Simulation summary

At the DFT (PBEsol) level, trigonal AlAgS$_{2}$ [P3m1] (-3% biaxial strain in the (0001) plane) shows a strain energy per atom of 16.80 meV/atom and an average in-plane normal stress (+ tensile, − compressive) of -5.215 GPa.
According to DFT (PBEsol), orthorhombic BiBa$_{2}$KO$_{5}$ [Immm] (-1% biaxial strain in the (010) plane) has a strain energy per atom of 2.007 meV/atom and an average in-plane normal stress (+ tensile, − compressive) of -1.750 GPa.
According to PET-OMat-S (machine-learned potential), hexagonal Al$_{2}$GaN$_{3}$ [P6$_{3}$mc] (+1% biaxial strain in the (0001) plane, other dimensions held) has a strain energy per atom of 3.191 meV/atom and an average in-plane normal stress (+ tensile, − compressive) of 4.547 GPa.
According to MACE-MPA-0 (machine-learned potential), tetragonal Al$_{2}$PSb [P$\bar{4}$m2] (+2% biaxial strain in the (110) plane, other dimensions held) has a strain energy per atom of 9.238 meV/atom and an average in-plane normal stress (+ tensile, − compressive) of 2.836 GPa.
According to DFT (PBEsol), Ag2Ga2S3Te [C2] (+3% biaxial strain in the (001) plane, other dimensions held) has a strain energy per atom of 16.33 meV/atom and an average in-plane normal stress (+ tensile, − compressive) of 3.588 GPa.
At the DFT (LDA) level, hexagonal Mg$_{3}$N$_{2}$ [P6$_{3}$/mmc] (-2.25% biaxial strain in the (0001) plane, other dimensions held) shows a strain energy per atom of 14.13 meV/atom and an average in-plane normal stress (+ tensile, − compressive) of -8.371 GPa.
At the PET-OMat-S (machine-learned potential) level, BaNiO3 [P63mc, #186] (+2% biaxial strain in the (0001) plane) shows a strain energy per atom of 6.320 meV/atom and an average in-plane normal stress (+ tensile, − compressive) of 3.530 GPa.
At the PET-OMat-S (machine-learned potential) level, ScAgCuIn [F-43m] (-2% biaxial strain in the (001) plane) shows a strain energy per atom of 2.804 meV/atom and an average in-plane normal stress (+ tensile, − compressive) of -1.203 GPa.
At the SCAN+rVV10 level, monoclinic AuTlI$_{2}$ [C2/m] (+1% uniaxial strain along [001], other dimensions held) shows a strain energy per atom of 0.242 meV/atom and a tension-positive uniaxial stress of 0.213 GPa.
According to DFT (PBEsol), zinc blende MgSe (+1.2% biaxial strain in the (001) plane) has a strain energy per atom of 0.840 meV/atom and an average in-plane normal stress (+ tensile, − compressive) of 0.456 GPa.
At the PET-OMAD-S (machine-learned potential) level, trigonal VWTiC$_{3}$ [P3m1] (+1% biaxial strain in the (10-10) plane, other dimensions held) shows a strain energy per atom of 3.804 meV/atom and an average in-plane normal stress (+ tensile, − compressive) of 6.294 GPa.
According to MACE-MPA-0 (machine-learned potential), trigonal Cd$_{3}$Mg$_{3}$Se$_{2}$Te$_{4}$ [P3m1] (+1% biaxial strain in the (0001) plane, other dimensions held) has a strain energy per atom of 1.683 meV/atom and an average in-plane normal stress (+ tensile, − compressive) of 0.793 GPa.
At the DFT (PBEsol) level, orthorhombic Ag$_{3}$PS$_{4}$ [Pmn2$_{1}$] (+1% biaxial strain in the (001) plane) shows a strain energy per atom of 1.047 meV/atom and an average in-plane normal stress (+ tensile, − compressive) of 0.824 GPa.
According to r2SCAN+D3(BJ)-ATM+SOC, tetragonal CaCs$_{2}$Cl$_{2}$I$_{2}$ [I4/mmm] (+3% uniaxial strain along [100], other dimensions held) has a strain energy per atom of 4.142 meV/atom and a tension-positive uniaxial stress of 1.035 GPa.
According to DFT (PBEsol), monoclinic Pb$_{2}$YSbO$_{6}$ [C2/m] (+3% shear strain between [001] and [010]) has a strain energy per atom of 2.581 meV/atom and a τ$_{shear}$ of 1.956 GPa.
At the optPBE-vdW level, tetragonal Ga$_{2}$Te$_{3}$ [I4$_{1}$md] (+1.5% biaxial strain in the (001) plane, other dimensions held) shows a strain energy per atom of 2.721 meV/atom and an average in-plane normal stress (+ tensile, − compressive) of 0.795 GPa.
At the r2SCAN+D3(BJ) level, 1T-HfSe2 [P-3m1] (-1.6% uniaxial strain along [1-100]) shows a strain energy per atom of 2.460 meV/atom and a tension-positive uniaxial stress of -1.957 GPa.
At the MACE-MPA-0 (machine-learned potential) level, Be2PN3 [Cmc21] (+1.5% uniaxial strain along [001]) shows a strain energy per atom of 2.893 meV/atom and a tension-positive uniaxial stress of 7.768 GPa.
According to DFT (r2SCAN), β-PbO2 [P42/mnm] (-2.4% biaxial strain in the (100) plane) has a strain energy per atom of 7.203 meV/atom and an average in-plane normal stress (+ tensile, − compressive) of -3.462 GPa.
At the r2SCAN+D3(BJ) level, Hf2PtSe3STe2 [Cm] (+1% biaxial strain in the (001) plane) shows a strain energy per atom of 1.947 meV/atom and an average in-plane normal stress (+ tensile, − compressive) of 1.222 GPa.
According to DFT (PBEsol), ZnSe (-0.5% uniaxial strain along [110]) has a strain energy per atom of 0.173 meV/atom and a tension-positive uniaxial stress of -0.399 GPa.
At the DFT (PBEsol) level, PbSb2O6-type CaSb$_{2}$O$_{6}$ [P$\bar{3}$1m] (-4.5% biaxial strain in the (0001) plane) shows a strain energy per atom of 54.78 meV/atom and an average in-plane normal stress (+ tensile, − compressive) of -14.88 GPa.
According to DFT (PBEsol), trigonal B$_{3}$P$_{2}$Sb [P3m1] (-1% biaxial strain in the (0001) plane) has a strain energy per atom of 3.155 meV/atom and an average in-plane normal stress (+ tensile, − compressive) of -3.747 GPa.
According to DFT (r2SCAN), tetragonal Sr$_{2}$GeO$_{4}$ [I4/mmm] (-1% biaxial strain in the (001) plane) has a strain energy per atom of 2.012 meV/atom and an average in-plane normal stress (+ tensile, − compressive) of -2.540 GPa.
At the DFT (r2SCAN) level, tetragonal Ga$_{2}$InN$_{3}$ [I$\bar{4}$m2] (+3% uniaxial strain along [001]) shows a strain energy per atom of 5.433 meV/atom and a tension-positive uniaxial stress of 4.798 GPa.
According to DFT (PBEsol), cubic AgBC$_{4}$N$_{4}$ [P$\bar{4}$3m] (-2% uniaxial strain along [001]) has a strain energy per atom of 0.172 meV/atom and a tension-positive uniaxial stress of -0.148 GPa.
At the DFT (LDA) level, r-BN [R3m] (-1% biaxial strain in the (0001) plane) shows a strain energy per atom of 7.033 meV/atom and an average in-plane normal stress (+ tensile, − compressive) of -12.31 GPa.
According to CAM-B3LYP, chalcopyrite TlAgSe$_{2}$ (-1.5% biaxial strain in the (100) plane) has a strain energy per atom of 1.927 meV/atom and an average in-plane normal stress (+ tensile, − compressive) of -0.694 GPa.
At the OFR2 level, rock-salt ScN [Fm-3m] (+1.5% biaxial strain in the (110) plane) shows a strain energy per atom of 7.165 meV/atom and an average in-plane normal stress (+ tensile, − compressive) of 7.077 GPa.
At the GFN1-xTB (tight binding) level, trigonal Mo$_{3}$S$_{3}$Se$_{2}$Te [P3m1] (+1.6% uniaxial strain along [1-100], other dimensions held) (remark: doubtful: it relaxed to a cell whose proportions differ from the given one's by over 8%) shows a strain energy per atom of 2.048 meV/atom and a tension-positive uniaxial stress of 2.142 GPa.
At the MACE-MPA-0 (machine-learned potential) level, C54-TiSi$_{2}$ (+1.2% uniaxial strain along [100]) shows a strain energy per atom of 1.437 meV/atom and a tension-positive uniaxial stress of 2.731 GPa.
At the rVV10 level, trigonal Ga$_{8}$TeSe$_{7}$ [P3m1] (+1.5% uniaxial strain along [11-20]) shows a strain energy per atom of 1.318 meV/atom and a tension-positive uniaxial stress of 1.031 GPa.